| Crystal | Space group | System | Method | Remark | Result |
|---|---|---|---|---|---|
| monoclinic hafnia | P2$_{1}$/c, #14 | sulfur dopant on an oxygen site next to a tungsten dopant on a hafnium site ($\mathrm{S_{O}}$–$\mathrm{W_{Hf}}$), charge -1, spin 3/2, on the O site with 3 Hf at a mean 2.08 Å, about C1 symmetry, nucleus: O with 2 Hf at 1.99 to 2.11 Å and 1 W at 2.02 Å, 2.02 Å from the atom with the most spin | r2SCAN on HSE06 geometries | in a test radical the isotropic part was over 25% off the all-electron value | isotropic ¹⁷O HFCC -3.57 MHz; anisotropic ¹⁷O hyperfine coupling constant b (A∥ = a + 2b) 1.87 MHz |
| sapphire (aluminum oxide) | - | yttrium dopant on an aluminum site next to a hydrogen interstitial defect ($\mathrm{Y_{Al}}$–$\mathrm{H_{i}}$), charge 0, spin 1/2, about C1 symmetry, nucleus: O with 4 Al at 1.87 to 2.01 Å and 1 H at 2.01 Å, 2.01 Å from the atom with the most spin | DD-PBE0 on HSE06 geometries | this charge is never the stable one | isotropic ¹⁷O HFCC -44.3 MHz; anisotropic ¹⁷O hyperfine coupling constant b (A∥ = a + 2b) -10.0 MHz; nuclear quadrupole coupling constant of ¹⁷O 2.15 MHz; local spin population from Voronoi analysis 0.054 electrons |
| baddeleyite (zirconium dioxide) | - | germanium dopant on a zirconium site next to a fluorine interstitial defect ($\mathrm{Ge_{Zr}}$–$\mathrm{F_{i}}$), charge 0, spin 1/2, about C1 symmetry, nucleus: O with 3 Zr at 2.04 to 2.11 Å, 4.58 Å from the atom with the most spin | PBEsol on HSE06 geometries | a lower, rearranged state exists | isotropic ¹⁷O HFCC -4.33 MHz; anisotropic ¹⁷O hyperfine coupling constant b (A∥ = a + 2b) -4.81 MHz; nuclear quadrupole coupling constant of ¹⁷O -0.64 MHz; local spin population from Voronoi analysis 0.030 electrons |
| β-gallium(III) oxide | C2/m, #12 | iron dopant on a gallium site next to a zinc dopant on a gallium site ($\mathrm{Fe_{Ga}}$–$\mathrm{Zn_{Ga}}$), charge +2, spin 3, on the Ga site with 4 O at a mean 1.84 Å and the Ga site with 6 O at a mean 2.00 Å, about C1 symmetry, nucleus: O with 3 Ga at 1.86 to 2.02 Å, 6.53 Å from the atom with the most spin | DD-PBE0 on HSE06 geometries | the ground state is unsure | isotropic ¹⁷O HFCC -8.52 MHz; anisotropic ¹⁷O hyperfine coupling constant b (A∥ = a + 2b) -6.12 MHz; nuclear quadrupole coupling constant of ¹⁷O 1.55 MHz; local spin population from Voronoi analysis 0.214 electrons |
| quartz-type germania | - | aluminum dopant on a germanium site next to an aluminum dopant on a germanium site ($\mathrm{Al_{Ge}}$–$\mathrm{Al_{Ge}}$), charge -1, spin 1/2, about C1 symmetry, nucleus: O with 2 Al at 1.83 to 1.84 Å, with the most spin | DD-PBE0 on HSE06 geometries | - | isotropic ¹⁷O HFCC -53.3 MHz; anisotropic ¹⁷O hyperfine coupling constant b (A∥ = a + 2b) -135 MHz; nuclear quadrupole coupling constant of ¹⁷O -16.0 MHz; local spin population from Voronoi analysis 0.930 electrons |
| ordered Hf$_{0.5}$Zr$_{0.5}$O$_{2}$ | Pc, #7 | lanthanum dopant on a zirconium site next to a silicon dopant on a hafnium site ($\mathrm{La_{Zr}}$–$\mathrm{Si_{Hf}}$), polar orthorhombic phase, Hf and Zr in alternate (001) planes, charge 0, spin 1/2, about C1 symmetry, nucleus: O with 1 Hf at 1.99 Å, 1 Zr at 2.05 Å and 1 O at 2.19 Å, with the most spin | DD-PBE0 on HSE06 geometries | a lower, rearranged state exists | isotropic ¹⁷O HFCC -40.1 MHz; anisotropic ¹⁷O hyperfine coupling constant b (A∥ = a + 2b) -93.5 MHz; nuclear quadrupole coupling constant of ¹⁷O -9.89 MHz; local spin population from Voronoi analysis 0.586 electrons |
| HfSiO$_{4}$ (hafnium silicate) | I4$_{1}$/amd, #141 | antisite silicon on the hafnium sublattice next to a hydrogen interstitial defect ($\mathrm{Si_{Hf}}$–$\mathrm{H_{i}}$), charge 0, spin 1/2, about C1 symmetry, nucleus: O with 1 H at 0.98 Å, 1 Si at 1.64 Å and 1 Hf at 2.28 Å, 2.87 Å from the atom with the most spin | r2SCAN on HSE06 geometries | this charge is never the stable one; in a test radical the isotropic part was over 25% off the all-electron value | isotropic ¹⁷O HFCC -41.9 MHz; anisotropic ¹⁷O hyperfine coupling constant b (A∥ = a + 2b) -5.12 MHz |